Task: estimate the PBEsol result for Ni4 Rh1 Ta1 [F-43m, no. 216].
Answer: DOS near E_F (about ±0.4 eV) 1.139 states/eV per atom

Q: What does r2SCAN+rVV10 give for B2 La2 N3 Ni2 Y1 (100) [I4/mmm, no. 139] (film thickness 7.3 Å)?
A: The DOS near E_F (about ±0.2 eV) is 0.464 states/eV per atom.

Q: What does HSE06 give for the (100) surface of Y5SbBi4 [I4/m] (9.8 Å film) (remark: doubtful: this k-mesh is coarse for a metal)?
A: The electron affinity is 3.97 eV.

Q: What does MS1 give for In4 Sc5 Zr1 (101) [P4/mmm, no. 123] (film thickness 9.7 Å)?
A: The theoretical bandgap energy is 0.00 eV.

Task: estimate the r²SCAN result for a film with its surfaces parallel to the (100) planes of Al2 Ga1 V5 (~9 Å slab cut parallel to {110} of the tetragonal parent structure, with Zn occupying the outermost Al sites).
Answer: work function φ 4.43 eV

Task: estimate the r²SCAN result for O_i^× in Pb4 S4 Se1 Sn1 [C2/m, no. 12] (periodic cell with 30 atoms) (remark: doubtful: the cells may differ in a second way, such as a distortion that only some of them made, so their differences needn't come from the stated change).
Answer: maximum host-atom displacement 0.532 angstrom

Q: What does PBEsol give for Ir2 Pd1 Y4 (10-11) [R-3m, no. 166] (film thickness 8.2 Å)?
A: The surface energy σ is 1.45 J/m².

Q: What does r²SCAN give for Co1 Ni6 Pd1 [Cmmm, no. 65]?
A: The DOS near E_F (about ±0.4 eV) is 1.048 states/eV per atom, the spin polarisation of the electronic states near the Fermi level is -73.52 % and the largest local magnetic moment (spin contribution) is 1.955 μ_B.

Task: estimate the HISS result for V_O^× (next to 1 Co) in Co1 Hf1 O8 Sr4 [Cmmm, no. 65] (periodic cell with 28 atoms).
Answer: theoretical energy gap between occupied and unoccupied states 2.777 eV, cell spin magnetic moment 4 μ_B and largest local magnetic moment (spin contribution) 1.755 μ_B

Q: What does HSE06 give for Sb_Hg in ordered Cd0.5Hg0.5Te [P3m1, no. 156] (substituted fraction x = 1/9) (remark: doubtful: it includes the strain energy of another functional's geometry)?
A: The ΔE_sub is 2.00 eV.

Task: estimate the PBEsol result for Bi1 S2 Sc3 Se4 [P21/m, no. 11].
Answer: E_f -1.40 eV atom⁻¹

Task: estimate the r²SCAN result for Cu_i^× in antifluorite magnesium germanide [Fm-3m, no. 225] (24-atom supercell, Ge-rich conditions).
Answer: formation enthalpy 1.17 eV

Q: What does r2SCAN+D3(BJ)-ATM give for Be_Cu (5-fold site) in α-copper(II) orthovanadate [P-1, no. 2] (substituted fraction x = 1/6)?
A: The cell spin magnetic moment is 5 μ_B and the largest local magnetic moment (spin contribution) is 0.706 μ_B.

Task: estimate the MS-PBEl result for rock-salt titanium carbide [Fm-3m, no. 225].
Answer: DOS near E_F (about ±0.4 eV) 0.135 states/eV per atom

Task: estimate the PET-OMat-S (machine-learned potential) result for Sc2ZnAl2 [P4/mbm].
Answer: C44 71.95 GPa, polycrystalline Poisson's ratio ν (Hill average) 0.231, longitudinal wave velocity of the polycrystalline aggregate 6.318 km s⁻¹, polycrystalline shear wave velocity 3.735 km s⁻¹ and Debye characteristic temperature from elastic data 459.0 K

Q: What does PET-OMat-S (machine-learned potential) give for Nb6C5N [P-31m]?
A: The G_VRH is 135.0 GPa, the VRH Young's modulus is 349.6 GPa, the C11 is 500.1 GPa, the C12 is 160.9 GPa, the C13 is 179.2 GPa and the C33 is 522.0 GPa.

Q: What does r²SCAN give for rutile-type tungsten dioxide?
A: The cell length a is 4.966 angstrom, the c is 2.674 angstrom, the ρ_calc is 10.87 g/cm3, the mean nearest-neighbour distance is 1.965 angstrom and the minimum nearest-neighbour distance is 1.965 angstrom.
In the lab, WO2 (P21/c) shows a density of 10.8 g/cm³.

Q: What does LDA give for a (100)-oriented surface of sodium iodate (NaIO3) [Pnma, no. 62] (film thickness 9.6 Å)?
A: The valence band maximum below the vacuum level is 6.93 eV.

Q: What does PBEsol give for a neutral Mo interstitial in Mo3N2 [C2/c] (30-atom cell)?
A: The DOS near E_F (about ±0.4 eV) is 0.525 states/eV per atom.

Q: What does r2SCAN+D3(BJ) give for Mg4GaSn [P4/mmm]?
A: The atomic volume is 23.5 A^3/atom.

Q: What does SOGGA give for Ni1 Ru4 [Immm, no. 71]?
A: The DOS near E_F (about ±0.2 eV) is 0.973 states/eV per atom.

Task: estimate the r2SCAN+rVV10 result for a neutral As interstitial in Pb4AsI5 [P-1] (30-atom cell).
Answer: theoretical largest spacing between adjacent energy levels near the Fermi level 0.368 eV and theoretical energy gap between occupied and unoccupied states 0.000 eV

Task: estimate the SevenNet-0 (machine-learned potential) result for Al2 Cu1 Ga1 Ir1 Ni1 [I4mm, no. 107] (remark: doubtful: it relaxed to a cell whose proportions differ from the given one's by over 8%).
Answer: highest Γ-point phonon frequency of the simulation cell 322.5 cm-1 and mixing enthalpy with respect to P4mm IrNiCuAl3 and P4mm IrNiCuGa3 19.96 meV/atom

Task: estimate the optPBE-vdW result for Cu1 O7 Rb4 Si2 [P-1, no. 2].
Answer: largest local magnetic moment (spin contribution) 0.527 μ_B